Computed values

r2SCAN+rVV10 run on bare α-quartz SiO2(0001), closed by siloxane bridges, band of the scissor of CH2 bonded to C and N (mixed with the antisymmetric deformation of CH3 bonded to N; antisymmetric deformation of CH3 bonded to C; the lower in wavenumber of 2 such; one mode per cell) at the reacting site after the step Hf(NEtMe)4 → Hf(NEtMe)3* + NEtMe*, cell area 1.4 nm² (remark: the product may have lower forms) finished: share of the named motion in the band = 51 %